Computed values

compound & symmetry & functional & result \\
\hline
Np3AgCs2S8 & P1 & r2SCAN+rVV10 & mean Cs Bader volume 39.0 Å³; mean Ag Bader volume 20.0 Å³; mean Np Bader volume 18.8 Å³; mean S Bader volume 31.8 Å³ \\
RaMgC2O6 & R-3m & r²SCAN & mean Ra Bader volume 27.0 Å³; mean Mg Bader volume 4.6 Å³; mean C Bader volume 3.3 Å³; mean O Bader volume 14.6 Å³ \\
Au4BrCl3 & Cmm2 & r2SCAN+rVV10 & mean Au Bader volume 23.1 Å³; mean Br Bader volume 30.5 Å³; mean Cl Bader volume 25.7 Å³ \\
Rh6Y2BC & Fm-3m & r²SCAN & mean Y Bader volume 13.2 Å³; mean Rh Bader volume 17.2 Å³; mean B Bader volume 6.9 Å³; mean C Bader volume 7.5 Å³ \\
ScAgSrS3 & P2_1/m & r²SCAN & mean Ag Bader volume 17.8 Å³; mean Sr Bader volume 18.8 Å³; mean Sc Bader volume 10.3 Å³; mean S Bader volume 28.0 Å³ \\
Na2ZnPt2O6 & C2/m & r²SCAN & mean Na Bader volume 8.1 Å³; mean Zn Bader volume 9.1 Å³; mean Pt Bader volume 13.1 Å³; mean O Bader volume 13.3 Å³ \\
Ga5CuSc6 & Cmmm & r²SCAN & mean Sc Bader volume 12.1 Å³; mean Cu Bader volume 21.4 Å³; mean Ga Bader volume 25.4 Å³ \\
CaY2VO6 & P1 & r2SCAN+U & mean Ca Bader volume 11.3 Å³; mean Y Bader volume 12.9 Å³; mean V Bader volume 7.1 Å³; mean O Bader volume 14.3 Å³ \\
monoclinic lead(II) tellurite & - & r²SCAN & mean Pb Bader volume 23.8 Å³; mean Te Bader volume 19.7 Å³; mean O Bader volume 15.8 Å³ \\
MgHg3Te4 & P-43m & r2SCAN+rVV10 & mean Mg Bader volume 7.7 Å³; mean Hg Bader volume 29.8 Å³; mean Te Bader volume 44.5 Å³ \\
Nb21S8 & I4/m & r²SCAN & mean Nb Bader volume 16.4 Å³; mean S Bader volume 16.8 Å³ \\
CsPdNpTe3 & P21/m & r2SCAN+rVV10 & mean Cs Bader volume 38.8 Å³; mean Pd Bader volume 21.4 Å³; mean Np Bader volume 22.5 Å³; mean Te Bader volume 42.7 Å³ \\
CoFe4 & C2/m & r²SCAN & mean Fe Bader volume 11.4 Å³; mean Co Bader volume 11.8 Å³ \\
Ir4CoY2Si3 & P-4m2 & r²SCAN & mean Y Bader volume 14.2 Å³; mean Co Bader volume 11.8 Å³; mean Ir Bader volume 23.4 Å³; mean Si Bader volume 10.5 Å³ \\
Mg2Sc4Y & Cmmm & r²SCAN & mean Y Bader volume 28.2 Å³; mean Sc Bader volume 23.1 Å³; mean Mg Bader volume 27.3 Å³ \\
Ni2SrAs2 & I4/mmm & r²SCAN & mean Sr Bader volume 18.4 Å³; mean Ni Bader volume 13.5 Å³; mean As Bader volume 22.9 Å³ \\